| Crystal | Space group | Case | Method | Remark | Result |
|---|---|---|---|---|---|
| monoclinic BaHBrCl | Pm | P = 2 GPa | HSE06 | - | longest Br–neighbour distance in the first coordination sphere 3.775 Å; change in cell volume -6.129 % |
| monoclinic SnBr<sub>2</sub>I<sub>2</sub> | C2/c | P = 4.5 GPa | r²SCAN+D3(BJ) | - | longest Br–neighbour distance in the first coordination sphere 2.462 Å; change in cell volume -22.87 % |
| monoclinic Rb<sub>2</sub>HOBr | P2<sub>1</sub>/m | uniaxial strain ∥ [001]: -0.5% | r2SCAN | - | longest Br–neighbour distance in the first coordination sphere 3.930 Å; strain averaged over the two transverse directions 0.155 % |
| WOBr3 | C2/m | -1% uniaxial strain along [100] | r²SCAN+rVV10 | - | longest Br–neighbour distance in the first coordination sphere 2.640 Å |
| monoclinic Br<sub>2</sub>ICl | C2/m | under biaxial strain of -1.5% in the (001) plane | HSE06+D3 | - | longest Br–neighbour distance in the first coordination sphere 2.706 Å; out-of-plane strain normal to (001) 1.424 % |
| triclinic GaBrI<sub>2</sub> | P-1 | P = 2 GPa | HSE06+D3 | - | longest Br–neighbour distance in the first coordination sphere 2.284 Å; change in cell volume -19.52 % |
| orthorhombic H<sub>5</sub>NBr<sub>2</sub> | Imm2 | P = 2 GPa | HSE06+D3 | - | longest Br–neighbour distance in the first coordination sphere 2.041 Å; change in cell volume -11.23 % |
| monoclinic Ba<sub>2</sub>CN<sub>2</sub>BrI | Cm | P = 6 GPa | r2SCAN | - | longest Br–neighbour distance in the first coordination sphere 3.290 Å; change in cell volume -15.64 % |
| monoclinic Rb<sub>2</sub>ZrCl<sub>2</sub>Br<sub>4</sub> | C2/m | uniaxial strain ∥ [010]: -1% | r2SCAN | - | longest Br–neighbour distance in the first coordination sphere 2.641 Å; strain averaged over the two transverse directions 0.260 % |
| Ba2CN2Br2 | C2/m | -1% biaxial strain in the (001) plane | r2SCAN | - | longest Br–neighbour distance in the first coordination sphere 4.028 Å; out-of-plane strain normal to (001) 1.608 % |
| IBr3 | P-1 | - | HSE06+D3 | - | longest Br–neighbour distance in the first coordination sphere 3.817 Å |
| Cs3Au2Br | Immm | at 2 GPa | r2SCAN | - | longest Br–neighbour distance in the first coordination sphere 3.497 Å; change in cell volume -12.77 % |
| Li3Tl2Br5 | C2/m | +1% biaxial strain in the (001) plane | r2SCAN | - | longest Br–neighbour distance in the first coordination sphere 2.871 Å; out-of-plane strain normal to (001) -0.859 % |
| GaBr2I | C2/m | at 4 GPa | HSE06+D3 | - | longest Br–neighbour distance in the first coordination sphere 2.429 Å; change in cell volume -26.06 % |
| monoclinic KNa<sub>2</sub>TlBrCl<sub>3</sub> | Pm | under biaxial strain of +1.5% in the (001) plane | HSE06 | - | longest Br–neighbour distance in the first coordination sphere 3.272 Å; out-of-plane strain normal to (001) -1.329 % |
| monoclinic RbCdClBr<sub>2</sub> | P2<sub>1</sub>/m | under biaxial strain of +1.5% in the (001) plane | r2SCAN | - | longest Br–neighbour distance in the first coordination sphere 2.958 Å; out-of-plane strain normal to (001) -1.336 % |
| monoclinic GaCl<sub>2</sub>Br | C2/m | P = 1.5 GPa | r²SCAN+D3(BJ) | - | longest Br–neighbour distance in the first coordination sphere 2.261 Å; change in cell volume -10.84 % |
| CsLiSnBr4Cl2 | C2 | -2% biaxial strain in the (001) plane | HSE06 | - | longest Br–neighbour distance in the first coordination sphere 2.771 Å; out-of-plane strain normal to (001) 1.731 % |
| monoclinic K<sub>2</sub>Tl<sub>3</sub>InBr<sub>6</sub> | C2 | under biaxial strain of +1% in the (001) plane | r2SCAN | - | longest Br–neighbour distance in the first coordination sphere 3.383 Å; out-of-plane strain normal to (001) -1.454 % |
| Ag2SnGeBr6 | R3 | -3% uniaxial strain along [0001] | HSE06 | doubtful: two programs disagree under PBEsol | longest Br–neighbour distance in the first coordination sphere 3.428 Å |
| orthorhombic RbLiBr<sub>2</sub> | Immm | P = 1.5 GPa | r2SCAN | - | longest Br–neighbour distance in the first coordination sphere 2.514 Å; change in cell volume -7.161 % |